| Crystal | Symmetry | Case | Functional | Average Be–N bond length over 3 bonds to the defect Be [Å] |
|---|---|---|---|---|
| wurtzite gallium(III) nitride | P6₃mc | As_{N}–Beᵢ pair, charge +2, Cs symmetry | PBEsol at r²SCAN's lattice | 1.727 |